Calculated properties

We ran PET-OMat-S (machine-learned potential) on a (11-20) slab of BaRh2Sb (space group R-3m) (4.5 Å thick film) and found that its specific surface energy is 0.9 J/m^2.
We ran SOGGA on the (11-20) surface of V3CoNi2Si3 (space group P3m1) (7.4 Å film) (remark: doubtful: it includes the strain energy of another functional's geometry) and found that its specific surface energy is 2.0 J/m^2.
When a (110) slab of CaY5Ru4 (space group P4/mmm) (9.6 Å thick film) is calculated with HSE06 (remark: doubtful: it includes the strain energy of another functional's geometry), the specific surface energy is 1.4 J/m^2.
We ran r2SCAN on the (10-10) surface of Rb2AuCl (space group R-3m) (8.1 Å film) and found that its specific surface energy is 0.3 J/m^2.
When a (110) slab of Ag2Cu (space group Fmmm) (7.6 Å thick film) is calculated with HSE06 (remark: doubtful: it includes the strain energy of another functional's geometry), the specific surface energy is 1.1 J/m^2.
We ran HSE06 on the (10-11) surface of Au2AgZn4 (space group R-3m) (11.1 Å film) (remark: doubtful: it includes the strain energy of another functional's geometry) and found that its specific surface energy is 1.0 J/m^2.
We ran r2SCAN on a (010) slab of Ba2GaSnAs (space group P21/m) (4.6 Å thick film) and found that its specific surface energy is 0.6 J/m^2.
We ran HSEsol on a (010) slab of Au4ZnGe (space group Fddd) (4.5 Å thick film) (remark: doubtful: it includes the strain energy of another functional's geometry) and found that its specific surface energy is 1.0 J/m^2.
We ran BEEF-vdW on a (010) slab of InGaB2As4 (space group P1) (9.2 Å thick film) (remark: doubtful: it includes the strain energy of another functional's geometry) and found that its specific surface energy is 0.5 J/m^2.
We ran PET-OMAD-S+D3(BJ) (machine-learned potential) on a (010) slab of TiPdSi (space group Pnma) (3.7 Å thick film) and found that its specific surface energy is 2.9 J/m^2.
When a (101) slab of Ti4Pd (space group I4/mmm) (9.1 Å thick film) is calculated with MS-PBEl (remark: doubtful: it includes the strain energy of another functional's geometry), the specific surface energy is 2.0 J/m^2.
When a (100) slab of MgCd2S3 (space group Cmc21) (18.4 Å thick film) is calculated with rVV10 (remark: doubtful: it includes the strain energy of another functional's geometry), the specific surface energy is 0.5 J/m^2.
When a (11-20) slab of Si4CGe3 (space group P3m1) (9.2 Å thick film) is calculated with HSE06 (remark: doubtful: it includes the strain energy of another functional's geometry), the specific surface energy is 0.5 J/m^2.
When a (10-10) slab of InGa3Al2N6 (space group P31m) (9.6 Å thick film) is calculated with r2SCAN+rVV10, the specific surface energy is 2.4 J/m^2.
When a (100) slab of Ti2Bi (space group I4/mmm) (6.1 Å thick film) is calculated with r2SCAN, the specific surface energy is 1.4 J/m^2.
When a (10-10) slab of Sc2Ir3Zn (space group P-3m1) (11.5 Å thick film) is calculated with r2SCAN, the specific surface energy is 2.2 J/m^2.
When the (001) surface of NbW6Mo5 (space group Immm) (13.4 Å film) is calculated with r2SCAN+SOC (remark: doubtful: it includes the strain energy of another functional's geometry), the specific surface energy is 3.3 J/m^2.
When the (010) surface of Ta3W3Mo2 (space group Immm) (11.3 Å film) is calculated with PBEsol, the specific surface energy is 3.2 J/m^2.
When the (10-10) surface of Sc2Ir3Ga (space group P-3m1) (7.6 Å film) is calculated with rev-vdW-DF2 (remark: doubtful: it includes the strain energy of another functional's geometry), the specific surface energy is 2.3 J/m^2.
When the (11-20) surface of Y2AuCuSi2 (space group P-6m2) (8.3 Å film) is calculated with PET-MAD-S 1.6 (machine-learned potential), the specific surface energy is 1.6 J/m^2.
We ran LDA+SOC on a (111) slab of CaF2-type uranium dinitride (18.1 Å thick film) and found that its specific surface energy is 1.4 J/m^2.
We ran PBEsol on a (11-20) slab of Ta2RuNiSi2 (space group R3m) (4.1 Å thick film) and found that its specific surface energy is 2.5 J/m^2.
We ran r2SCAN+rVV10 on a (110) slab of Ta3Mo8 (space group C2/m) (8.3 Å thick film) and found that its specific surface energy is 3.7 J/m^2.
When the (010) surface of TiNbMo4 (space group Cmmm) (14.3 Å film) is calculated with LDA (remark: doubtful: it includes the strain energy of another functional's geometry), the specific surface energy is 4.2 J/m^2.